DFT results

B4Na6O16SSn2 (Fd-3, #203), substitutional F on the O site by the study of a defect in HSE06 (on r2SCAN's structures) -> HSE06 acceptor ionisation energy of the defect, measured from the top of the valence band 4.05 eV, HSE06 energy separation between the deepest defect level and the nearest band edge 1.50 eV, dopant donor level below the CBM (HSE06) 1.50 eV
SrHg4TeS4 (C2), S vacancy by the study of a defect in HSE06 (with r2SCAN+rVV10's lattice and size correction) -> HSE06 acceptor ionisation energy of the defect, measured from the top of the valence band 1.18 eV, energy distance from the anion vacancy's deepest charge transition level to the closer band edge with the HSE06 hybrid functional 0.29 eV
B2MgO6Pb (R-3, #148), substitutional F on the O site by the study of a defect in HSE06 (on r2SCAN's structures) -> HSE06 acceptor ionisation energy of the defect, measured from the top of the valence band 2.83 eV, HSE06 energy separation between the deepest defect level and the nearest band edge 0.93 eV, dopant donor level below the CBM (HSE06) 0.93 eV
GeSiS3 (P21/c), F on S's site by the study of a defect in HSE06 (with r2SCAN+rVV10's lattice and size correction) -> HSE06 acceptor ionisation energy of the defect, measured from the top of the valence band 2.12 eV, HSE06 energy separation between the deepest defect level and the nearest band edge 0.78 eV, ionisation energy of the F donor (E_CBM − ED) from HSE06 0.78 eV
INa2O6Sc (R-3, #148), substitutional F on the O site by the study of a defect in HSE06 (on r2SCAN's structures) -> HSE06 acceptor ionisation energy of the defect, measured from the top of the valence band 2.75 eV, HSE06 energy separation between the deepest defect level and the nearest band edge 1.54 eV, dopant donor level below the CBM (HSE06) 1.54 eV
Ag3LaSe3 (R-3, #148), interstitial H by the study of a defect in HSE06 (on r2SCAN+rVV10's structures) -> HSE06 acceptor ionisation energy of the defect, measured from the top of the valence band 1.51 eV, HSE06 energy separation between the deepest defect level and the nearest band edge 0.32 eV, EC − ED of interstitial hydrogen (HSE06) 0.32 eV
AlBe2CuMg4Te20Zn12 (I-4, #82), substitutional Li on the Zn site by the study of a defect in HSE06 (with r2SCAN's lattice and size correction) -> HSE06 acceptor ionisation energy of the defect, measured from the top of the valence band 0.30 eV, HSE06 energy separation between the deepest defect level and the nearest band edge 0.30 eV
BiMg3Al5Te9 (P1), Br on Te's site by the study of a defect in HSE06 (with r2SCAN+rVV10's lattice and size correction) -> HSE06 acceptor ionisation energy of the defect, measured from the top of the valence band 1.59 eV, HSE06 energy separation between the deepest defect level and the nearest band edge 0.75 eV, ionisation energy of the Br donor (E_CBM − ED) from HSE06 0.75 eV